Calculated properties

Formula; System; Functional; Remark; ΔG° at 25 °C [kJ/mol]
aqueous conversion of [WO(C4H4O5)(OH)2] (distorted octahedral, singlet, ligand bound by 1 alcohol O and 2 carboxyl O, protonated at carboxyl O) to [WO(C4H4O5)(OH)2(H2O)] (octahedral, singlet, ligand bound by 1 alcohol O and 1 carboxyl O, protonated at carboxyl O); "balanced by liquid water; ligand, in any protonation state: L-malate"; PBE0-D3(BJ)/SMD//B3LYP-D4 with no outer waters; not checked against measurements; 8.1
aqueous conversion of [Cu(C3H4N2)(H2O)2]⁺ (distorted T-shaped, singlet, ligand bound by 1 ring N, protonated at ring N) to [Cu(C3H4N2)(H2O)3]⁺ (tetrahedral, singlet, ligand bound by 1 ring N, protonated at ring N); "balanced by liquid water; ligand, in any protonation state: imidazole"; r2SCAN-D4/SMD//B3LYP-D4 with no outer waters; not checked against measurements; 6.4
aqueous conversion of [CeCl2(H2O)7]⁺ (capped square antiprismatic, doublet) to [CeCl2(H2O)6]⁺ (square antiprismatic, doublet); equation balanced using liquid H2O; LC-ωPBE-D3(BJ)/SMD//B3LYP-D4 with no outer waters; not checked against measurements; -4.3
aqueous conversion of [AsCl2(OH)] (trigonal pyramidal, singlet) to [AsCl2(OH)(H2O)] (seesaw, singlet); equation balanced using liquid H2O; ωB97M-V/SMD//B3LYP-D4 with 12 explicit outer waters and a learned potential's vibrations; "not checked against measurements; unsure by about 10 kJ/mol"; 7.0
aqueous conversion of [NbO(OH)(H2O)4]²⁺ (distorted octahedral, singlet) to [NbO(OH)(H2O)5]²⁺ (pentagonal bipyramidal, singlet); equation balanced using liquid H2O; ωB97M-V/SMD//B3LYP-D4 with no outer waters; not checked against measurements; 13.8
aqueous conversion of [Bi(OH)(H2O)5]²⁺ (pentagonal pyramidal, singlet) to [Bi(OH)(H2O)4]²⁺ (square pyramidal, singlet); equation balanced using liquid H2O; LC-ωPBE-D3(BJ)/SMD//B3LYP-D4 with no outer waters; not checked against measurements; 0.1
the aqueous conversion of [NbO(C2O4)(OH)(H2O)2] (distorted octahedral, singlet, ligand bound by 2 carboxyl O) to [NbO(C2HO4)(OH)2(H2O)2] (octahedral, singlet, ligand bound by 1 carboxyl O, protonated at carboxyl O); "balanced by liquid water; ligand, in any protonation state: oxalate"; LC-ωPBE-D3(BJ)/SMD//B3LYP-D4 with no outer waters; not checked against measurements; 20.5
aqueous conversion of [Ni(SO4)(H2O)5] (octahedral, triplet, ligand bound by 1 sulfuryl O) to [Ni(SO4)(H2O)4] (octahedral, triplet, ligand bound by 2 sulfuryl O); "balanced by liquid water; ligand, in any protonation state: sulfate"; PBE0-D3(BJ)/SMD//B3LYP-D4 with no outer waters; not checked against measurements; 16.3
aqueous conversion of [Co(NH3)3(H2O)3]²⁺ (octahedral, quartet) to [Co(NH3)3(H2O)2]²⁺ (trigonal bipyramidal, quartet); equation balanced using liquid H2O; LC-ωPBE-D3(BJ)/SMD//B3LYP-D4 with no outer waters; not checked against measurements; 0.7
aqueous conversion of [Y(C2O4)(H2O)7]⁺ (tricapped trigonal prismatic, singlet, ligand bound by 2 carboxyl O) to [Y(C2O4)(H2O)5]⁺ (capped trigonal prismatic, singlet, ligand bound by 2 carboxyl O); "balanced by liquid water; ligand, in any protonation state: oxalate"; r2SCAN-D4/SMD//B3LYP-D4 with no outer waters; not checked against measurements; -8.7
aqueous conversion of [Ga(C6H5O7)(H2O)3] (octahedral, singlet, ligand bound by 1 alcohol O and 2 carboxyl O, protonated at carboxyl O) to [Ga(C6H6O7)(OH)(H2O)] (trigonal bipyramidal, singlet, ligand bound by 1 alcohol OH and 2 carboxyl O, protonated at carboxyl O and coordinated alcohol O); "balanced by liquid water; ligand, in any protonation state: citrate"; LC-ωPBE-D3(BJ)/SMD//B3LYP-D4 with no outer waters; not checked against measurements; 16.8
aqueous conversion of [Ti(OH)3(H2O)3] (octahedral, doublet) to [Ti(OH)3(H2O)2] (trigonal bipyramidal, doublet); equation balanced using liquid H2O; r2SCAN-D4/SMD//B3LYP-D4 with no outer waters; not checked against measurements; 0.3
aqueous conversion of [Ce(OH)3(H2O)4]⁺ (pentagonal bipyramidal, singlet) to [CeO(OH)(H2O)4]⁺ (octahedral, singlet); equation balanced using liquid H2O; PBE0-D3(BJ)/SMD//B3LYP-D4 with no outer waters; not checked against measurements; -5.8
the aqueous conversion of [As(C6H4O2)(OH)] (trigonal pyramidal, singlet, ligand bound by 2 phenolic O) to [As(C6H5O2)(OH)2] (trigonal pyramidal, singlet, ligand bound by 1 phenolic O, protonated at phenolic O); "balanced by liquid water; ligand, in any protonation state: catecholate"; r2SCAN-D4/SMD//B3LYP-D4 with no outer waters; not checked against measurements; 19.9
aqueous conversion of [Al(HCO3)(OH)(H2O)4]⁺ (octahedral, singlet, ligand bound by 1 O, protonated at O) to [Al(CO3)(H2O)4]⁺ (octahedral, singlet, ligand bound by 2 O); "balanced by liquid water; ligand, in any protonation state: carbonate"; ωB97M-V/SMD//B3LYP-D4 with no outer waters; not checked against measurements; 12.4
the aqueous conversion of [Zr(NO2)(OH)3(H2O)2] (distorted octahedral, singlet, ligand bound by 1 O) to [Zr(NO2)(OH)3(H2O)3] (capped octahedral, singlet, ligand bound by 1 O); "balanced by liquid water; ligand, in any protonation state: nitrite"; ωB97M-V/SMD//B3LYP-D4 with no outer waters; not checked against measurements; 24.3
aqueous conversion of [Ni(C6H4O2)2(H2O)2]²⁻ (octahedral, triplet, ligand bound by 4 phenolic O) to [Ni(C6H4O2)2]²⁻ (square planar, singlet, ligand bound by 4 phenolic O); "balanced by liquid water; ligand, in any protonation state: catecholate"; LC-ωPBE-D3(BJ)/SMD//B3LYP-D4 with no outer waters; not checked against measurements; -20.5
the aqueous conversion of [Zn(C2H2O2S)(H2O)4] (octahedral, singlet, ligand bound by 1 carboxyl O and 1 thiol S) to [Zn(C2H2O2S)(H2O)3] (trigonal bipyramidal, singlet, ligand bound by 1 carboxyl O and 1 thiol S); "balanced by liquid water; ligand, in any protonation state: thioglycolate"; LC-ωPBE-D3(BJ)/SMD//B3LYP-D4 with no outer waters; not checked against measurements; -15.6
the aqueous conversion of [Zn(C4H5NO4)(H2O)3] (octahedral, singlet, ligand bound by 1 amine N and 2 carboxyl O) to [Zn(C4H5NO4)(H2O)4] (octahedral, singlet, ligand bound by 1 amine N and 1 carboxyl O); "balanced by liquid water; ligand, in any protonation state: iminodiacetate"; LC-ωPBE-D3(BJ)/SMD//B3LYP-D4 with no outer waters; not checked against measurements; 37.7
the aqueous conversion of [Hf(H3SiO4)(OH)3(H2O)2] (distorted octahedral, singlet, ligand bound by 1 O, protonated at O ×3) to [Hf(H3SiO4)(OH)3(H2O)] (trigonal bipyramidal, singlet, ligand bound by 1 O, protonated at O ×3); "balanced by liquid water; ligand, in any protonation state: silicate"; PBE0-D3(BJ)/SMD//B3LYP-D4 with no outer waters; not checked against measurements; 4.9
aqueous conversion of [SbCl4(H2O)]⁻ (square pyramidal, singlet) to [SbCl4]⁻ (seesaw, singlet); equation balanced using liquid H2O; ωB97M-V/SMD//B3LYP-D4 with 12 explicit outer waters and a learned potential's vibrations; "not checked against measurements; unsure by about 10 kJ/mol"; 8.0
aqueous conversion of [La(C2H6O7P2)(H2O)6]⁺ (square antiprismatic, singlet, ligand bound by 2 phosphoryl O, protonated at alcohol O and phosphoryl O ×2) to [La(C2H6O7P2)(H2O)6]⁺ (dodecahedral, singlet, ligand bound by 2 phosphoryl O, protonated at alcohol O and phosphoryl O ×2); ligand, in any protonation state: 1-hydroxyethane-1,1-diphosphonate; LC-ωPBE-D3(BJ)/SMD//B3LYP-D4 with no outer waters; not checked against measurements; 2.5
the aqueous conversion of [Cd(HO2)(H2O)5]⁺ (octahedral, singlet, ligand bound by 1 O, protonated at O) to [Cd(H2O2)(OH)(H2O)4]⁺ (octahedral, singlet, ligand bound by 1 OH, protonated at O and coordinated O); "balanced by liquid water; ligand, in any protonation state: peroxide"; LC-ωPBE-D3(BJ)/SMD//B3LYP-D4 with no outer waters; "not checked against measurements; a structure keeps a stray imaginary mode"; -4.1
aqueous conversion of [Ag(SO4)(H2O)3]⁻ (distorted tetrahedral, singlet, ligand bound by 1 sulfuryl O) to [Ag(SO4)(H2O)]⁻ (linear, singlet, ligand bound by 1 sulfuryl O); "balanced by liquid water; ligand, in any protonation state: sulfate"; r2SCAN-D4/SMD//B3LYP-D4 with no outer waters; "not checked against measurements; a structure keeps a stray imaginary mode"; 2.8